First-principles data

[r2SCAN] As3 Mo2 P5 W2 in Cm, No. 8: atomic volume = 15.6 A^3/atom
[LDA] Cd5 Mg1 Se6 in C222, No. 21: computed energy band gap = 0.60 eV
[LDA] Ge2 Hf3 Si1 Ti3 in P-62m, No. 189 (remark: doubtful: it includes the strain energy of another functional's geometry): ΔEf = -0.78 eV atom⁻¹
[rev-vdW-DF2] S8 Se2 Sn4 Ti1 in C2/m, No. 12: atomic volume = 23.0 A^3/atom
[r2SCAN] Cu4 Ga4 Hf1 Pd4 Ti2 Zr1 in I-42m, No. 121, at a pressure of 2.5 GPa: average DOS within approximately ±0.4 eV of the Fermi level = 0.398 states/eV per atom
[AM05] Co6Mg3Al2Si in Immm, at 1.5 GPa: computed energy band gap = 0.00 eV
[HSE12s] Ir1 Mn3 Rh1 Se8 in Cm, No. 8, at a pressure of 1 GPa (remark: not the ground state): net magnetization = 0.85 μB/atom
[rev-vdW-DF2] S1 Se3 Te2 Zr3 in P3m1, No. 156: ΔEf = -1.28 eV atom⁻¹
[PBEsol] Ge2 Nb1 Ni2 in I4/mmm, No. 139 (remark: without LO-TO splitting): highest phonon wavenumber at q = 0 (without LO–TO splitting) = 329 cm^-1
[optPBE-vdW] PtNiCuAl in Pmmm: atomic volume = 13.1 A^3/atom
[r2SCAN] Cd1 Mg1 S4 Zn2 in I-42m, No. 121, (001)-plane biaxial strain: +2.25%, cell clamped out of plane: electron effective mass = 0.21 m_0
[BEEF-vdW] Co7 Rh1 in Fm-3m, No. 225: net magnetization = 1.59 μB/atom
[MACE-MPA-0 (machine-learned potential)] Co1 Ni9 Pt2 in P4/mmm, No. 123 (remark: without LO-TO splitting): highest phonon wavenumber at q = 0 (without LO–TO splitting) = 255 cm^-1
[HSE12s] B6 Cr1 Ta4 V1 in P2/m, No. 10: computed energy band gap = 0.00 eV
[AM05] Cs4BiAsO5 in Cm (remark: doubtful: it includes the strain energy of another functional's geometry): ΔEf = -1.40 eV atom⁻¹
[PBEsol] Cu1 In12 Nb8 Ni3 in R-3m, No. 166: average DOS within approximately ±0.4 eV of the Fermi level = 0.557 states/eV per atom